Computed values

| formula | space group | case | functional | result | observed |
|---|---|---|---|---|---|
| cubic Mg3P2 (magnesium phosphide) | Ia-3 | spin polarization neglected | r2SCAN | formation energy per atom -0.82 eV atom⁻¹ | Mg3P2 (Ia-3): formation enthalpy = -464.42 kJ/mol (298 K) |
| rhombohedral Zn5Se4S | R3m | - | r2SCAN | B0 67 GPa | - |
| cubic CdHg3Te4 | P-43m | - | r²SCAN+rVV10 | cell volume per atom 34.8 Å³ per atom | - |
| triclinic Ir7ZrN16 | P1 | (010)-oriented surface | r2SCAN | surface formation energy 1.37 J/m2 | - |
| orthorhombic Ga11Ca3 | Immm | (001)-oriented surface | r2SCAN | surface formation energy 0.72 J/m2 | - |
| Ta2TcOs | Fm-3m | - | r2SCAN | cell volume per atom 15.9 Å³ per atom | - |
| orthorhombic AgNd2RbS4 | Cmcm | - | r²SCAN+rVV10 | cell volume per atom 26.1 Å³ per atom | - |
| monoclinic Ti3Cd2O8 | C2/m | (110)-oriented surface | r2SCAN | surface formation energy 0.95 J/m2 | - |